We ran PET-OMAD-S (machine-learned potential) on ordered Ga0.25Al0.75N (Pm) and found that its average volume per atom is 10.7 Å^3/atom.

When TiSi (Cmmm) (under uniaxial strain of +2% in the [010] direction) is calculated with DFT-r2SCAN, the average volume per atom is 14.5 Å^3/atom.

When K3TeF (Pm-3m) is calculated with PBE+D3(BJ), the average volume per atom is 28.7 Å^3/atom.

We ran r2SCAN+rVV10 on Cd2Zn2S3Se (P3m1) and found that its average volume per atom is 22.9 Å^3/atom.